First-principles data

Task: estimate the r2SCAN+D3(BJ) result for Sn4S3Se3Te2 [Pm].
Answer: DOS within ~0.4 eV of EF 0.182 states/eV per atom

Q: What does r2SCAN give for a substitutional Zn impurity at the B site (next to 1 C) in B6C [R-3m, no. 166] (1 in 48)?
A: The DOS within ~0.4 eV of EF is 0.120 states/eV per atom.

Task: estimate the vdW-DF-cx result for ordered Hf0.5Zr0.5NbSi [I4mm, no. 107].
Answer: DOS within ~0.4 eV of EF 0.497 states/eV per atom

Task: estimate the r2SCAN result for VW5N6 [P-6m2, no. 187].
Answer: DOS within ~0.4 eV of EF 0.482 states/eV per atom

Task: estimate the HSE06 result for Ba2Cu3O5 [Cmmm, no. 65].
Answer: DOS within ~0.4 eV of EF 0.216 states/eV per atom

Task: estimate the r2SCAN result for TaSn2S2Se4 [P3m1].
Answer: DOS within ~0.4 eV of EF 0.239 states/eV per atom

Task: estimate the r2SCAN result for a substitutional Ge impurity at the P site (next to 3 Al and 1 Ga) in ordered Ga2.5Al1.5N3P [Cm, no. 8] (1 in 4).
Answer: DOS within ~0.4 eV of EF 0.043 states/eV per atom

Q: What does BEEF-vdW give for PtRh2S4 [I41/amd, no. 141]?
A: The DOS within ~0.4 eV of EF is 0.532 states/eV per atom.

Task: estimate the r2SCAN result for a substitutional Cd impurity at the Ag site (site 4 of 6) in AuAg3In2 [P3m1, no. 156] (1 in 24).
Answer: DOS within ~0.4 eV of EF 0.317 states/eV per atom

Task: estimate the r2SCAN result for MoPd12Sn3 [P4/mmm, no. 123].
Answer: DOS within ~0.4 eV of EF 0.418 states/eV per atom, spin polarization near the Fermi level 28.42 % and largest local spin magnetic moment μ_spin 1.140 μ_B

Task: estimate the HSE06 result for a neutral missing F atom (site 1 of 3) in AgRhF5 [C2/c, no. 15] (28-atom cell).
Answer: DOS within ~0.4 eV of EF 0.193 states/eV per atom, spin polarization near the Fermi level -95.39 %, net spin magnetic moment per cell 5 μ_B and largest local spin magnetic moment μ_spin 0.701 μ_B

Q: What does N12 give for a substitutional Cu impurity at the Ag site in Ca3Pd2Ag [P4/mmm, no. 123] (1 in 4)?
A: The DOS within ~0.4 eV of EF is 0.423 states/eV per atom.

Q: What does HSE06 give for a neutral native Ag interstitial in Au4Ag7Sb [C2/m, no. 12] (36-atom cell)?
A: The DOS within ~0.4 eV of EF is 0.218 states/eV per atom.

Task: estimate the LDA result for Ge substituting for Fe in Co2FeAl [Fm-3m] (1 in 8).
Answer: DOS within ~0.4 eV of EF 0.694 states/eV per atom, spin polarization near the Fermi level -30.97 %, net spin magnetic moment per cell 35.26 μ_B and largest local spin magnetic moment μ_spin 2.646 μ_B

Task: estimate the LDA result for a neutral Ti vacancy (site 4 of 4) in Ti7CN6 [C2/m] (42-atom cell).
Answer: DOS within ~0.4 eV of EF 0.339 states/eV per atom

Task: estimate the v2-sregTM result for a neutral Rh-on-Hf antisite in HfRhP [P31m] (27-atom cell).
Answer: DOS within ~0.4 eV of EF 0.518 states/eV per atom

Task: estimate the vdW-DF3-opt1 result for a substitutional Zn impurity at the Ga site (5-fold site) in SrPtCuGa2 [P4/nmm, no. 129] (25% Zn).
Answer: DOS within ~0.4 eV of EF 0.453 states/eV per atom

Task: estimate the r2SCAN result for Ba3Mn2CoO9 [R3m, no. 160].
Answer: DOS within ~0.4 eV of EF 0.220 states/eV per atom, spin polarization near the Fermi level -91.50 % and largest local spin magnetic moment μ_spin 2.553 μ_B

Task: estimate the r2SCAN result for the neutral H interstitial in La2VRh3As4 [P-4m2, no. 115] (30-atom cell).
Answer: DOS within ~0.4 eV of EF 0.453 states/eV per atom, spin polarization near the Fermi level 8.40 %, net spin magnetic moment per cell 6.494 μ_B and largest local spin magnetic moment μ_spin 2.084 μ_B

Q: What does PBEsol give for S substituting for P in CrP [P-6m2] (25% S)?
A: The DOS within ~0.4 eV of EF is 0.573 states/eV per atom.

Q: What does r2SCAN give for a substitutional S impurity at the O site in eta-Ti3Cu3O (1 in 4) (remark: doubtful: the average over energy may be far from the value at the Fermi level itself, and can even change the other way)?
A: The DOS within ~0.4 eV of EF is 0.862 states/eV per atom.

Task: estimate the r2SCAN+D3(BJ)-ATM result for a substitutional Ba impurity at the Sr site in SrYIr4 [F-43m, no. 216] (1 in 4).
Answer: DOS within ~0.4 eV of EF 0.725 states/eV per atom

Q: What does r2SCAN give for a neutral native Au interstitial in AuCu5Sn5Bi [P1, no. 1] (24-atom cell)?
A: The DOS within ~0.4 eV of EF is 0.333 states/eV per atom.

Q: What does PBEsol give for the neutral C interstitial in Ru5Rh [R32, no. 155] (24-atom cell)?
A: The DOS within ~0.4 eV of EF is 0.865 states/eV per atom.

Q: What does HSE06 give for Y3Ag2Al [P4/mmm]?
A: The DOS within ~0.4 eV of EF is 0.485 states/eV per atom.

Q: What does SG4 give for Zn substituting for Pt in PtPd3P [C2/m] (1 in 6)?
A: The DOS within ~0.4 eV of EF is 0.441 states/eV per atom.

Task: estimate the vdW-DF2 result for TiNiAl2 [P4/mmm, no. 123].
Answer: DOS within ~0.4 eV of EF 0.567 states/eV per atom

Task: estimate the LDA result for a substitutional Li impurity at the Al site in Co2AlSi2 [P-3m1, no. 164] (25% Li).
Answer: DOS within ~0.4 eV of EF 0.465 states/eV per atom

Task: estimate the SOGGA result for a neutral Rh-on-Ga antisite defect in YRh4Ga2Al [R-3m, no. 166] (32-atom cell).
Answer: DOS within ~0.4 eV of EF 0.391 states/eV per atom

Q: What does PBEsol give for the neutral C interstitial in Rh3IrGe4 [Pm, no. 6] (32-atom cell)?
A: The DOS within ~0.4 eV of EF is 0.291 states/eV per atom.

Task: estimate the BEEF-vdW result for La substituting for Ba in Ba2CuGa3Ge4 [P-4m2] (25% La) (remark: doubtful).
Answer: DOS within ~0.4 eV of EF 0.346 states/eV per atom

Q: What does r2SCAN+SOC give for Ca2Rh [Fm-3m]?
A: The DOS within ~0.4 eV of EF is 0.609 states/eV per atom.